Simulation summary

Formula  Space group  Case  Theory  Result
Y2SiMoO8  I-4  +2.4% isotropic strain within the (001) plane  HSE06  computed band gap 3.67 eV
pyrochlore Lu2V2O7  -  at a pressure of 6 GPa  MACE-MPA-0 (machine-learned potential)  lowest q = 0 optical phonon frequency ν_opt (minus sign if imaginary) 61.96 1/cm
Sn2PtS3Se3  Cm  -  mTASK  computed direct gap Eg,dir 1.978 eV
monoclinic Cu2GeS3  -  -0.75% isotropic strain within the (001) plane  r2SCAN+D3(BJ)-ATM  strain energy per atom 1.108 meV/atom; half-trace of the in-plane stress tensor (compression negative) -1.323 GPa